When Al-O cleavage by aqueous acetic acid in an Al(OH)2(H2O)-OAl(OH)2(H2O) cluster representing Al2O3 (3 extra explicit H2O, [etchant] = 1 M, incoming ligand coordinates to the metal first) is calculated with ωB97M-V/C-PCM//B3LYP-D4 (remark: this method missed its lab check; the metal has fewer neighbors than in many solids, so may react far more easily than its film; the metal may hold too few waters; ωB97M-V's barriers on metals are below measured ones; forms with a further bridge, which can be much lower, were left out), the maximum Gibbs energy rise from the reactants or any minimum to a later transition state at 25 °C is 51.1 kJ/mol and the common logarithm of the transition-state theory (TST) rate per bond per second in 1 molar etchant at 25 °C is 3.8. We ran ωB97M-V/SMD//B3LYP-D4 on the reaction of the OH⁻ anion with Si(OSiH3)2F–OSiH3 (model compound for SiO2) that cleaves the Si–O linkage in water (1 M etchant, 3 more waters treated explicitly, associative channel) (remark: this method missed its lab check) and found that its maximum Gibbs energy rise from the reactants or any minimum to a later transition state at 25 °C is 50.3 kJ/mol and its common logarithm of the transition-state theory (TST) rate per bond per second in 1 molar etchant at 25 °C is 4.0. We ran PBE0-D3(BJ)/SMD//B3LYP-D4 on the aqueous cleavage of the Sn-O bond of Sn(OH)2F-OSn(OH)3 (a cluster model of SnO2) by HF (3 further explicit waters, etchant at 1 mol/L, a path on which the metal first binds the new group) (remark: this method missed its lab check; rough, as its top isn't a saddle; the metal has fewer neighbors than in many solids, so may react far more easily than its film; the metal may hold too few waters; ωB97M-V's barriers on metals are below measured ones; forms with a further bridge, which can be much lower, were left out) and found that its maximum Gibbs energy rise from the reactants or any minimum to a later transition state at 25 °C is 51.6 kJ/mol and its common logarithm of the transition-state theory (TST) rate per bond per second in 1 molar etchant at 25 °C is 3.8. We ran LC-ωPBE-D3(BJ)/SMD//B3LYP-D4 on the aqueous cleavage of the Si-N bond of Si(NHSiH3)2(OH)-NHSiH3 (a cluster model of silicon nitride) by HF (3 further explicit waters, etchant at 1 mol/L, an alternative to the lowest path found, associative path) (remark: this method missed its lab check; ωB97M-V's Si-N barriers are far below those from measured etch rates) and found that its maximum Gibbs energy rise from the reactants or any minimum to a later transition state at 25 °C is 56.4 kJ/mol. When the aqueous cleavage of the Si-O bond of SiF3-OSi(OH)3 (a cluster model of SiO2) by OH⁻ with N(CH3)4⁺ (3 further explicit waters, etchant at 1 mol/L, its parts already together, an alternative to the lowest path found, associative path) is calculated with ωB97M-V/C-PCM//B3LYP-D4 (remark: this method missed its lab check), the maximum Gibbs energy rise from the reactants or any minimum to a later transition state at 25 °C is 79.5 kJ/mol. When the Si–C bond-breaking reaction of Si(OH)F2-CH2SiH3 (a cluster modeling SiC or SiCO) with HF2⁻ in water (1 M etchant, 3 more waters treated explicitly, associative channel) is calculated with DLPNO-CCSD(T)/CBS//B3LYP-D4 plus ωB97M-V/SMD solvation (remark: this method missed its lab check; B3LYP-D4 and ωB97M-V disagree, so the saddle may be misplaced), the maximum Gibbs energy rise from the reactants or any minimum to a later transition state at 25 °C is 113.4 kJ/mol and the common logarithm of the transition-state theory (TST) rate per bond per second in 1 molar etchant at 25 °C is -7.1. When aqueous-phase Si–H hydrolysis by H2O in the Si(SiH3)(OH)2-H cluster model of Si (associative route in pure H₂O, 3 explicit waters in addition to the reactants) is calculated with r2SCAN-D4/SMD//B3LYP-D4 (remark: this method missed its lab check), the maximum Gibbs energy rise from the reactants or any minimum to a later transition state at 25 °C is 74.3 kJ/mol and the log10 of the Eyring rate constant per bond (s⁻¹) in pure water at 25 °C is -0.2. When Si-Si bond breaking by H2O with the aid of F⁻(aq) for silicon modeled as a Si(OH)3-SiH3 cluster (1 M etchant, 3 more waters treated explicitly, associative channel) is calculated with ωB97M-V/SMD//B3LYP-D4 (remark: this method missed its lab check), the maximum Gibbs energy rise from the reactants or any minimum to a later transition state at 25 °C is 71.9 kJ/mol, the common logarithm of the transition-state theory (TST) rate per bond per second in 1 molar etchant at 25 °C is 0.2 and the log k_2 (Eyring, per bond, k_2 in M⁻¹ s⁻¹, 25 °C, infinite dilution) is 0.2.